DFT results

compound  case  functional  remark  result
Pca2_1 HfO₂ (011) slab in vacuum (8 cation layers)  ε_biaxial = -3%, 1 OH⁻(ads) on P+ and 1 H⁺(ads) on P− per cell of area 35 Å², polar axis ∥ [001]  r2SCAN on r2SCAN+rVV10 geometries  not checked against measurements; the bare film is only metastable; it may have no barrier to the lower form; only metastable  E_ads per charge pair put on the faces of the bare film by taking up H₂O (negative if favourable) -4.463 eV
a free-standing (112) film of 8 cation layers cut from tetragonal (P42/nmc) ZrO2  indexed on a 3.6 × 3.6 × 5.2 Å cell, with 3 × (O replaced by 2 F) on each face per 37 Å² cell  one-shot HSE06 on r2SCAN+rVV10 orbitals and geometries  not checked against measurements; the bare film is only metastable; it may have no barrier to the lower form; only metastable  total-energy change per oxygen atom of the bare film replaced by 2 F, with uptake of HF and release of H₂O (exothermic if negative) -2.051 eV; ΔIP vs. bare film (bulk VBM reference, mean of both surfaces) 2.74 eV
freestanding Hf₀.₅Zr₀.₅O₂ membrane with (110) faces and 6 cation layers, derived from the tetragonal P42/nmc polymorph  indexing cell: 3.6 × 3.6 × 5.2 Å, cation order: alternating Hf/Zr planes, NH₃ coverage: 1 per 26 Å² cell on each face  HSE06 on r2SCAN+rVV10 geometries  not checked against measurements; the bare film is only metastable; it may have no barrier to the lower form; only metastable  adsorption energy per NH₃ relative to the bare film (negative if favorable) -1.040 eV